{"formula": "Sn2HfSiO6", "sg": "No. 146", "xc": "sX-LDA", "electron effective mass m* [m_0]": 0.92}
{"formula": "SnPtS4", "sg": "No. 74", "xc": "DFT-PBEsol", "electron effective mass m* [m_0]": 0.43}
{"formula": "MgLu2SnO6", "sg": "No. 148", "xc": "DFT-PBEsol", "electron effective mass m* [m_0]": 0.36}
{"formula": "Ca4GeSe5", "sg": "No. 79", "xc": "DFT-r2SCAN", "remark": "doubtful", "electron effective mass m* [m_0]": 0.45}
{"formula": "Cu4Zn2Si2Se5S3", "sg": "No. 1", "xc": "r2SCAN+rVV10+SOC", "electron effective mass m* [m_0]": 0.18}
{"formula": "Ba2LaAgF8", "sg": "No. 139", "xc": "r2SCAN+D4", "electron effective mass m* [m_0]": 0.65}
{"formula": "Hf3TiRh4Bi4", "sg": "P-43m", "xc": "EV93", "electron effective mass m* [m_0]": 0.44}
{"formula": "Cd3Zn2SeTe4", "sg": "No. 160", "xc": "TASK", "electron effective mass m* [m_0]": 0.15}
{"formula": "Si2ClF5", "sg": "I4mm", "xc": "DFT-r2SCAN", "electron effective mass m* [m_0]": 1.14}
{"formula": "SnPt2S4Se2", "sg": "No. 156", "xc": "HSE06+D3(BJ)", "electron effective mass m* [m_0]": 0.54}
{"formula": "CaOF", "sg": "No. 12", "xc": "DFT-PBEsol", "electron effective mass m* [m_0]": 1.30}
{"formula": "YSeCl", "sg": "No. 216", "xc": "vdW-DF-C09", "electron effective mass m* [m_0]": 0.69}
{"formula": "HfTa2O7", "sg": "Pa-3", "xc": "DFT-PBEsol", "electron effective mass m* [m_0]": 0.73}
{"formula": "Ba3SrHf2Se6S2", "sg": "C2", "xc": "DFT-PBEsol", "electron effective mass m* [m_0]": 1.10}
{"formula": "Li2BrClF8", "sg": "No. 81", "xc": "DFT-PBEsol", "electron effective mass m* [m_0]": 3.53}
{"formula": "CuHg2GaSe4", "sg": "No. 121", "xc": "MVS", "electron effective mass m* [m_0]": 0.09}
{"formula": "NaLiSeO4", "sg": "No. 82", "xc": "DFT-PBEsol", "electron effective mass m* [m_0]": 0.68}
{"formula": "Ag2CdSiS2Se2", "sg": "No. 42", "xc": "DFT (LDA)", "remark": "doubtful: the gap is so narrow that the bands may be inverted", "electron effective mass m* [m_0]": 0.10}
{"formula": "NaYAs2O7", "sg": "C2", "xc": "DFT-r2SCAN", "electron effective mass m* [m_0]": 0.51}
{"formula": "BaCdCO3F2", "sg": "No. 176", "xc": "r2SCAN+D4", "electron effective mass m* [m_0]": 0.51}
{"formula": "Cs2SnCl3I", "sg": "No. 107", "xc": "DFT-r2SCAN", "electron effective mass m* [m_0]": 0.28}
{"formula": "CaSnC4N4S4", "sg": "No. 5", "xc": "AK13", "remark": "doubtful", "electron effective mass m* [m_0]": 1.30}
{"formula": "GaAsO4", "sg": "I-4", "xc": "DFT (LDA)", "electron effective mass m* [m_0]": 0.49}
{"formula": "CuInGa4Te8", "sg": "No. 111", "xc": "DFT-r2SCAN", "remark": "doubtful", "electron effective mass m* [m_0]": 0.12}
{"formula": "BaAl2TiO6", "sg": "No. 148", "xc": "mTASK", "electron effective mass m* [m_0]": 2.84}
{"formula": "Li2Bi2O2SSe", "sg": "P4mm", "xc": "DFT-r2SCAN", "electron effective mass m* [m_0]": 0.28}
{"formula": "SnZn4Se5", "sg": "I-4", "xc": "AM05", "remark": "doubtful", "electron effective mass m* [m_0]": 0.59}
{"formula": "Ba4Te3O", "sg": "No. 221", "xc": "HSE12", "electron effective mass m* [m_0]": 0.38}
{"formula": "cubic rubidium hexafluorogermanate", "xc": "GLLB-SC", "remark": "doubtful: the pseudopotential, basis or grid may have caused an error", "electron effective mass m* [m_0]": 1.00}
{"formula": "Cd4HgZnS6", "sg": "No. 156", "xc": "DFT (LDA)", "electron effective mass m* [m_0]": 0.10}
{"formula": "Na3ScO3", "sg": "No. 221", "xc": "DFT-HSE06", "electron effective mass m* [m_0]": 0.45}
{"formula": "SrCaSn2O6", "sg": "No. 38", "xc": "PBEsol+D3(BJ)", "electron effective mass m* [m_0]": 0.31}